Computed values

| formula | case | theory | remark | average Ge nearest-neighbor distance [Å] | Ge off-center displacement [Å] | mean nearest-neighbour distance at the substitution site in the pristine host [Å] |
|---|---|---|---|---|---|---|
| Ge-doped BP (F-43m, 3.12% of B sites substituted, 1.3×10²¹ cm⁻³) | neutral dopants in a periodic supercell, lattice constants fixed at the undoped r2SCAN values, -43m site symmetry | r2SCAN meta-GGA | not checked against measurements | 2.205 | 0.00 | 1.964 |